Within GGA-PBEsol, neutral copper at an interstitial site (Cu_i) in tetragonal ordered Ga0.5Al0.5As0.5Sb0.5 in P-4m2 (32-atom cell, μi = μi(pure element)) is found to have a formation energy of 1.42 eV.
Within GGA-PBEsol, tetragonal WMo8 in I4/mmm is found to have a volume of 15.4 Å³/atom.
Within SOGGA, the (11-20) facet of rhombohedral BaCuZn2 in R-3m (4.3 Å thick film) is found to have a work function of 2.80 eV.
monoclinic VPtS4 in C2/m was studied in r²SCAN+D3(BJ), where its volume equals 18.2 Å³/atom.
Li substituting for Be in Sr3BeN2O in P4/mmm (1 in 4) was studied in MACE-MPA-0 (machine-learned potential), where its substitution energy equals 2.33 eV.
Within GGA-PBEsol, substitutional cadmium on the calcium site (Cd_Ca) in tetragonal Ca2MgPd4Sb3 in P-4m2 (substituted fraction x = 1/8) is found to have a density of states within about 0.4 eV of the Fermi level of 0.488 states/eV per atom.
Within HISS, the (1 0 0) facet of tetragonal Tl2MnSnTe4 in I-42m (12.6 Å thick film) (remark: not the ground state) is found to have a calculated band gap of 1.34 eV.
Within TM, the (1 0 0) facet of orthorhombic NiAl2 in Immm (7.8 Å thick film) (remark: doubtful: it includes the strain energy of another functional's geometry) is found to have a surface energy of 1.90 J/m2.
Substitutional zinc on the aluminum site (Zn_Al) in monoclinic Pt4Pd3Al in C2/m (substituted fraction x = 1/4) was studied in r²SCAN, where its substitution energy equals 1.43 eV.
Within MACE-MPA-0 (machine-learned potential), the neutral nitrogen vacancy (V_N) (site 2 of 2) in rhombohedral Zr3Mo3N4 in R32 (40-atom cell, μi = μi(pure element)) is found to have a formation energy of 2.53 eV.
Substitutional manganese on the cobalt site (Mn_Co) in cubic TaCo2Al in Fm-3m (substituted fraction x = 1/16) was studied in r²SCAN (remark: doubtful), where its lattice constant a equals 5.921 Å, its mean distance from the doped site to its 8 nearest neighbours equals 2.559 Å and its change in volume per atom equals 0.010 %.
Within r²SCAN, the (10-10) surface of Cs2BiF6 in P-3m1 (5.6 Å film) is found to have a mean distance to the nearest neighbour of 2.339 Å, a distance between the film's outermost nuclei of 3.475 Å and a shortest distance between two atoms of 2.121 Å.